Calculated properties

## Li1 N2 Re1 (P6₃/mmc)
r2SCAN results
net magnetic moment μ: 0.0 μB per atom

## F6 Mg1 Zn2 (P3̄1m)
HSE06 results
calculated smallest valence-to-conduction band separation at the same k-point: 7.51 eV

## Al1 Be3 Ga7 I16 (P1)
HSE06 results
calculated E_gap: 2.9 eV

## Sb in Rh at 150 °C and −1.5 GPa
PBEsol barriers and modes in the five-frequency model results
remark: positive pressure is hydrostatic tension
log10 solute diff. coeff. (cm2/s): -46.15